First-principles data

At the r2SCAN meta-GGA level, a H_i center in fluorite CaF2 (net charge +1 e) (remark: such values missed their lab check, which had only other elements) shows a F 1s binding-energy shift from the defect-free crystal in the initial-state approximation (average of 2 atoms 1.1 Å from the defect center) of 2.58 eV, a Ca 2p binding-energy shift from the defect-free crystal in the initial-state approximation (average of 2 atoms 2.3 Å from the defect center) of 0.74 eV, a F 1s binding-energy shift from the defect-free crystal in the initial-state approximation (average of 8 atoms 3.0 Å from the defect center) of 0.60 eV, a Ca 2p binding-energy shift from the defect-free crystal in the initial-state approximation (average of 3 atoms 3.4 Å from the defect center) of 0.61 eV and a F 1s binding-energy shift from the defect-free crystal in the initial-state approximation (average of 4 atoms 4.2 Å from the defect center) of 0.69 eV.